Simulation summary

r2SCAN run on Ir8Pt (space group I4/mmm), neutral O at an interstitial site (O_i), 27-atom cell, Ir-rich (remark: doubtful) finished: energy of formation = 2.67 eV
HSE06 run on YRh2As2 (space group P4/nmm), neutral Rh vacancy (5-fold site), 30-atom cell, from the pure elements (remark: doubtful: it includes the strain energy of another functional's geometry) finished: energy of formation = 1.57 eV
r2SCAN+D4 run on Al3As2Sb (space group Pm), neutral missing Sb atom (V_Sb) (site 1 of 2), 48-atom cell, from the pure elements (remark: doubtful: it includes the strain energy of another functional's geometry) finished: energy of formation = 3.51 eV
SCAN run on Si5C3 (space group P3m1), neutral Si vacancy (site 3 of 5), 32-atom cell, Si-rich (remark: doubtful: it includes the strain energy of another functional's geometry) finished: energy of formation = -2.06 eV
r2SCAN run on KVS2O8 (space group C2/m), neutral Cu interstitial, 36-atom cell, from the pure elements finished: energy of formation = 1.89 eV
MACE-MPA-0 (machine-learned potential) run on TiTa5Pt2 (space group P-4m2), neutral missing Pt atom (V_Pt), 32-atom cell, from the pure elements finished: energy of formation = 4.87 eV
PET-OMAD-S (machine-learned potential) run on V5Ga3 (space group I-4m2), neutral missing Ga atom (Va_Ga) (next to 2 Ga and 10 V), 32-atom cell, V-rich finished: energy of formation = 2.17 eV
r2SCAN run on Ba6RhSb2 (space group P31m), neutral Rh self-interstitial (Rh_i), 27-atom cell, from the pure elements (remark: doubtful: it includes the strain energy of another functional's geometry) finished: energy of formation = -0.78 eV
HSE06 run on Ca4RhPd3 (space group P4/mmm), neutral missing Rh atom (V_Rh), 32-atom cell, from the pure elements (remark: doubtful: it includes the strain energy of another functional's geometry) finished: energy of formation = 0.58 eV
PBEsol run on YRh2GaSi (space group P4/nmm), neutral missing Si atom (V_Si), 30-atom cell, from the pure elements finished: energy of formation = 3.18 eV
rVV10 run on Sb3Se4 (space group R-3m), neutral missing Sb atom (V_Sb) (site 1 of 2), 49-atom cell, Se-rich finished: energy of formation = -1.23 eV
SCAN run on Pt3S2Se2Te2 (space group P3m1), neutral Pt antisite on the Te site (Pt_Te) (site 2 of 2), 36-atom cell, from the pure elements (remark: doubtful: it includes the strain energy of another functional's geometry) finished: energy of formation = 1.07 eV
HSE06 run on NbWSiC3 (space group P3m1), neutral Si antisite on the W site (Si_W), 24-atom cell, from the pure elements (remark: doubtful: it includes the strain energy of another functional's geometry) finished: energy of formation = -1.05 eV
AM05 run on BaCuP2O7 (space group P-1), neutral missing O atom (V_O) (site 6 of 7), 44-atom cell, from the pure elements (remark: doubtful: it includes the strain energy of another functional's geometry) finished: energy of formation = 3.68 eV
PBEsol run on La3PdAl3Si2 (space group P31m), neutral Si-on-Al antisite, 27-atom cell, from the pure elements finished: energy of formation = 0.17 eV
PBEsol run on IrPtCuAl (space group F-43m), neutral Ir vacancy, 32-atom cell, from the pure elements finished: energy of formation = 0.55 eV